Formula  Symmetry  Case  Method  Remark  mh* (harmonic average over directions) [mₑ]
GeClF₃  No. 36  P = 3 GPa  TASK  doubtful  5.073